First-principles data

We ran r²SCAN+rVV10//rev-vdW-DF2 on the conversion of adsorbed TaBr₅ and adsorbed AlH₂ into adsorbed TaBr₄ and adsorbed AlH₂Br on Al-terminated Al₃Ta(110) (remark: the same calculation in rev-vdW-DF2 missed its lab check; only an estimate, as no saddle converged) and found that its E_act vs. separately adsorbed reactants is 0.07 eV.
We ran r²SCAN+rVV10//rev-vdW-DF2 on the reaction Ti(CH3)Cl3* + H* → TiCl3* + CH4* on Al-terminated γ-TiAl(110) (remark: the same calculation in rev-vdW-DF2 missed its lab check; a much lower path may exist; the slab's lower magnetic state isn't used) and found that its E_act vs. separately adsorbed reactants is 1.55 eV.
We ran RPBE//rev-vdW-DF2 on the reaction SiF* + H* → HF* + Si* on W(110) (remark: a lower path, on which other bonds change too, may exist) and found that its E_act vs. separately adsorbed reactants is 2.63 eV.
We ran rev-vdW-DF2 on the reaction Zn(C2H5)2F* + MoF5* → Mo(C2H5)F5* + Zn(C2H5)F* on Mo(110) (remark: this method missed its lab check; a bond is so stretched that an adsorbate may be little more than its pieces; the barrier may be far too high, as the path may not begin at the reactant's lowest pose; only an estimate, as no saddle converged; a reactant or product has no intact minimum) and found that its E_act vs. separately adsorbed reactants is 0.91 eV.
We ran r²SCAN+rVV10//rev-vdW-DF2 on the reaction TiCl4* + SiI3* → TiCl3* + SiClI3* on Si-terminated C49-TiSi2(021) (axes a < c < b) (remark: the same calculation in rev-vdW-DF2 missed its lab check; the surface itself rearranges; an adsorbate has partly split; close to its periodic image, so may depend on the cell's size; DFT didn't follow the whole path) and found that its E_act vs. separately adsorbed reactants is 0.10 eV.
We ran optB88-vdW//rev-vdW-DF2 on the reaction Ru(acac)3* + O* → Ru(acac)2* + CH3C(O)2CHC(CH3)O* on Ru(10-11) (acac: acetylacetonate) (remark: the same calculation in rev-vdW-DF2 missed its lab check; close to its periodic image, so may depend on the cell's size; the barrier may be far too high, as the path may not begin at the reactant's lowest pose; only an estimate, as no saddle converged) and found that its E_act vs. separately adsorbed reactants is 2.32 eV.
We ran rev-vdW-DF2 on the reaction TaBr* + H* → Ta* + HBr* on Si-terminated TaSi2(10-12) (remark: this method missed its lab check; the saddle is mainly another motion than the bond's breaking) and found that its E_act vs. separately adsorbed reactants is 2.78 eV.
We ran optB88-vdW//rev-vdW-DF2 on the reaction cyclo[CCCH2CH2CCHCH2CH]* + O* → cyclo[CCCH2CH2CCCH2CH]* + OH* on Ir(111) (remark: the same calculation in rev-vdW-DF2 missed its lab check) and found that its E_act vs. separately adsorbed reactants is 1.44 eV.
When the reaction AlCl₃* + CoCl₂* → AlCl₄* + CoCl* on the Al/Co-terminated CoAl(110) surface is calculated with optB88-vdW//rev-vdW-DF2 (remark: the same calculation in rev-vdW-DF2 missed its lab check; only an estimate, as no saddle converged), the E_act vs. separately adsorbed reactants is 1.10 eV.
We ran r²SCAN+rVV10//rev-vdW-DF2 on the reaction Ta(N(CH3)2)2(NH)* + H* → Ta(N(CH3)2)(NH)* + HN(CH3)2* on N-terminated ε-TaN(10-11) (remark: the same calculation in rev-vdW-DF2 missed its lab check; the saddle is only one stage's, and another may be higher; DFT didn't follow the whole path) and found that its E_act vs. separately adsorbed reactants is 2.60 eV.
When the elementary step NH₂(ads) + O(ads) → NH(ads) + OH(ads) on the Al-terminated (100) surface of RuAl is calculated with r²SCAN+rVV10//rev-vdW-DF2 (remark: the same calculation in rev-vdW-DF2 missed its lab check; a lower minimum lies just before the saddle), the E_act vs. separately adsorbed reactants is 0.55 eV.
When H₂O* + O* → 2 OH* on the Co(0001) surface is calculated with RPBE//rev-vdW-DF2 (remark: a lower minimum lies just before the saddle), the E_act vs. separately adsorbed reactants is 0.40 eV.
We ran optB88-vdW//rev-vdW-DF2 on the reaction Rh(acac)(cod)* + O* → Rh(cyclo[CH2CH2CHCHCH2CHCHCH])(acac)* + OH* on Rh(111) (acac: acetylacetonate, cod: 1,5-cyclooctadiene) (remark: the same calculation in rev-vdW-DF2 missed its lab check) and found that its E_act vs. separately adsorbed reactants is 1.83 eV.
We ran rev-vdW-DF2 on the step in which adsorbed CH₃NC(CH₃)N and adsorbed O react to give adsorbed CH₃C(N)NCH₂ and adsorbed OH on Cu(111) (remark: this method missed its lab check) and found that its E_act vs. separately adsorbed reactants is 0.76 eV.
We ran RPBE//rev-vdW-DF2 on the reaction Al(CH3CH(CH2)CH3)3Cl* + ScCp2* → Sc(CH3CH(CH2)CH3)Cp2* + Al(CH3CH(CH2)CH3)2Cl* on Al/Sc-terminated Al3Sc(111) and found that its E_act vs. separately adsorbed reactants is 1.82 eV.
When MeC(NMe)2* + H₂O* → MeC(NMe)(NHMe)* + OH* on Ni(111) (HMe-amd: N,N'-dimethylacetamidine, Me-amd: N,N'-dimethylacetamidinate) is calculated with RPBE//rev-vdW-DF2, the E_act vs. separately adsorbed reactants is 0.63 eV.
We ran RPBE//rev-vdW-DF2 on the reaction Al(N(CH3)2)2* + TiF4* → Al(N(CH3)2)2F* + TiF3* on Al-terminated Al3Ti(110) and found that its E_act vs. separately adsorbed reactants is 0.66 eV.
We ran rev-vdW-DF2 on the step in which adsorbed C₂H₄ and adsorbed O react to give adsorbed CH₂CH and adsorbed OH on Pt(111) (remark: this method missed its lab check) and found that its E_act vs. separately adsorbed reactants is 1.39 eV.
We ran rev-vdW-DF2 on the reaction MoOCl4* + SiH3* → MoOCl3* + SiH3Cl* on Si-terminated hexagonal MoSi2(10-11) (remark: this method missed its lab check; close to its periodic image, so may depend on the cell's size; only an estimate, as no saddle converged; further bonds break past the saddle) and found that its E_act vs. separately adsorbed reactants is 1.72 eV.
When the H₂* + F* → HF* + H* step on the Al/Rh-terminated (110) facet of RhAl is calculated with optB88-vdW//rev-vdW-DF2 (remark: the same calculation in rev-vdW-DF2 missed its lab check), the E_act vs. separately adsorbed reactants is 0.74 eV.
When the surface reaction TiI₂* + H* ⟶ TiI* + HI* on the N/Ti-terminated TiN(100) slab is calculated with rev-vdW-DF2 (remark: this method missed its lab check; the saddle is mainly another motion than the bond's breaking; the top lies below the separated reactants or products), the E_act vs. separately adsorbed reactants is 2.38 eV.
When the reaction MoH2Cp2* + H* → MoHCp2* + H2* on Si-terminated Mo3Si(110) is calculated with rev-vdW-DF2 (remark: this method missed its lab check), the E_act vs. separately adsorbed reactants is 0.24 eV.
When the reaction W(N(CH3)2)2* + H* → W(N(CH3)2)* + HN(CH3)2* on Si-terminated tetragonal WSi2(112) is calculated with r²SCAN+rVV10//rev-vdW-DF2 (remark: the same calculation in rev-vdW-DF2 missed its lab check; only an estimate, as no saddle converged), the E_act vs. separately adsorbed reactants is 1.65 eV.
When the reaction H2* + O* → OH* + H* on Mo/N-terminated β-Mo2N(001) is calculated with rev-vdW-DF2 (remark: this method missed its lab check), the E_act vs. separately adsorbed reactants is 0.55 eV.